Simulation summary

Within r2SCAN, Hf2ZnN in Cmcm is found to have a spin polarisation of the current, negative for the minority spin of 0.00 %, a lowest plasma frequency of any direction of 2.76 eV, a highest plasma frequency of any direction of 4.59 eV, a resistivity times mean free path of 18.1 10⁻¹⁶ Ω m², a resistivity times mean free path, along the best axis of 10.1 10⁻¹⁶ Ω m² and a resistivity times mean free path, along the worst axis of 32.9 10⁻¹⁶ Ω m².
Zr2BS in P6_3/mmc was studied in r2SCAN, where its spin polarisation of the current, negative for the minority spin equals 0.00 %, its lowest plasma frequency of any direction equals 1.67 eV, its highest plasma frequency of any direction equals 4.86 eV, its resistivity times mean free path equals 15.5 10⁻¹⁶ Ω m², its resistivity times mean free path, along the best axis equals 10.9 10⁻¹⁶ Ω m² and its resistivity times mean free path, along the worst axis equals 93.7 10⁻¹⁶ Ω m².
Sn4Na3S8 in C2/m was studied in r2SCAN+rVV10, where its spin polarisation of the current, negative for the minority spin equals 0.00 %, its root-mean-square Fermi velocity equals 6.47 10⁵ m/s, its lowest plasma frequency of any direction equals 2.37 eV, its resistivity times mean free path equals 41.5 10⁻¹⁶ Ω m², its resistivity times mean free path, along the best axis equals 31.4 10⁻¹⁶ Ω m² and its resistivity times mean free path, along the worst axis equals 56.0 10⁻¹⁶ Ω m².
Within r2SCAN, RuTi3 in Immm is found to have a spin polarisation of the current, negative for the minority spin of 0.00 %, a lowest plasma frequency of any direction of 3.56 eV, a highest plasma frequency of any direction of 4.48 eV, a resistivity times mean free path of 10.2 10⁻¹⁶ Ω m², a resistivity times mean free path, along the best axis of 7.5 10⁻¹⁶ Ω m² and a resistivity times mean free path, along the worst axis of 13.0 10⁻¹⁶ Ω m².
half-Heusler PtMgSb was studied in r2SCAN, where its spin polarisation of the current, negative for the minority spin equals 0.00 %, its lowest plasma frequency of any direction equals 6.35 eV, its highest plasma frequency of any direction equals 6.35 eV, its resistivity times mean free path equals 11.4 10⁻¹⁶ Ω m², its resistivity times mean free path, along the best axis equals 11.4 10⁻¹⁶ Ω m² and its resistivity times mean free path, along the worst axis equals 11.4 10⁻¹⁶ Ω m².
Within r2SCAN, BiSn2Ga in I-42d is found to have a spin polarisation of the current, negative for the minority spin of 0.00 %, a lowest plasma frequency of any direction of 1.46 eV, a highest plasma frequency of any direction of 1.48 eV, a resistivity times mean free path of 133.4 10⁻¹⁶ Ω m², a resistivity times mean free path, along the best axis of 132.2 10⁻¹⁶ Ω m² and a resistivity times mean free path, along the worst axis of 135.9 10⁻¹⁶ Ω m².
Within r2SCAN, Mo3B in Cmcm is found to have a spin polarisation of the current, negative for the minority spin of 0.00 %, a lowest plasma frequency of any direction of 3.84 eV, a highest plasma frequency of any direction of 4.87 eV, a resistivity times mean free path of 11.2 10⁻¹⁶ Ω m², a resistivity times mean free path, along the best axis of 9.2 10⁻¹⁶ Ω m² and a resistivity times mean free path, along the worst axis of 14.3 10⁻¹⁶ Ω m².
Bi2Sn2Hg in I4/mmm was studied in r2SCAN+rVV10, where its spin polarisation of the current, negative for the minority spin equals 0.00 %, its root-mean-square Fermi velocity equals 8.17 10⁵ m/s, its lowest plasma frequency of any direction equals 3.21 eV, its resistivity times mean free path equals 24.9 10⁻¹⁶ Ω m², its resistivity times mean free path, along the best axis equals 21.6 10⁻¹⁶ Ω m² and its resistivity times mean free path, along the worst axis equals 35.6 10⁻¹⁶ Ω m².